The band of the rock of NH2 bonded to two Si (one mode per cell) at the reacting site after the step N-H* + MoF6 → N-MoF5* + HF on β-Si3N4(0001) with 6.0 NH2 and 6.0 NH per nm² (1.5 nm² cell) was studied in DFT-PBEsol (remark: not checked against measurements; the product may have lower forms; less sure, as it couples to atoms that were held; rough, from few k-points), where its IIR per cell (in-plane, x + y) equals 150 km/mol.
Within DFT-PBEsol, the band of the C-H stretch of CH2 bonded to C and N (the higher in wavenumber of 2 such; 2 modes per cell) at the reacting site after the step Si-H* + Hf(NEtMe)4 → Si-Hf(NEtMe)3* + HNEtMe on H-terminated Si(100)-(2×1) (one H per dimer atom) (A_cell = 1.2 nm²) (remark: not checked against measurements; the product may have lower forms) is found to have an out-of-plane IR intensity per cell of 1.0 km/mol.
The band of the bend of CH bonded to two C and Hf (mixed with the bend of OH bonded to Si; the 5th highest in wavenumber of 6 such; 3 modes per cell) at the reacting site after the step O-Hf(C5H5)(NMe2)2* → O-HfH(C5H5)(NMe2)* + MeN=CH2 (earlier: HfCp(NMe2)3 binds at O-H and loses NMe2 as HNMe2) on α-cristobalite SiO2(101) surface with 4.9 single silanol groups per nm² (A_cell = 1.6 nm²) was studied in rev-vdW-DF2 (remark: not checked against measurements; the product may have lower forms), where its out-of-plane IR intensity per cell equals 80 km/mol.
Within DFT-PBEsol, the band of the O-H stretch of OH bonded to Ge (2 modes per cell) at the reacting site after the step O-H* + MoO2Cl2 → O-MoO2Cl* + HCl on OH/H-terminated Ge(100)-(2×1) (one of each per dimer, all OH on the same side of the dimer row) (A_cell = 1.3 nm²) (remark: not checked against measurements; the product may have lower forms; rough, from few k-points) is found to have an IIR per cell (in-plane, x + y) of 22 km/mol.
The band of the rock of CH3 bonded to C (mixed with the twist of CH2 bonded to C and S; C-C stretch of CH3 bonded to C; the higher in wavenumber of 2 such; 2 modes per cell) at the reacting site after the step OH* + EtSH → SEt* + H2O on hydroxylated monoclinic HfO2(-111) with terminal and bridging OH densities of 2.3 and 2.3 nm⁻² respectively (A_cell = 1.3 nm²) was studied in rev-vdW-DF2 (remark: not checked against measurements; the product may have lower forms), where its out-of-plane IR intensity per cell equals 0.8 km/mol.
The band of the Al-N stretch of NH2 bonded to Al and Hf (one mode per cell) at the reacting site after the step N-H* + HfCl4 → N-HfCl3* + HCl on NH2/H-terminated AlN(10-10) (one NH2 on each surface Al, one H on each surface N) (A_cell = 0.9 nm²) was studied in rev-vdW-DF2 (remark: not checked against measurements; the product may have lower forms; less sure, as it couples to atoms that were held), where its out-of-plane IR intensity per cell equals 4.9 km/mol.